formula, symmetry, theory, remark, ΔHf [eV/atom]
ordered Zr0.5Hf0.5Si0.5Ge0.5, No. 47, TPSS, doubtful: it includes the strain energy of another functional's geometry, -0.57
Zn5C2Te, No. 189, BLYP+D3, -, 0.26
Cd2STe, Cm, DFT-r2SCAN, -, -0.64
Ga3Sc2BN6, No. 8, PET-OMat-S (machine-learned potential), -, -0.80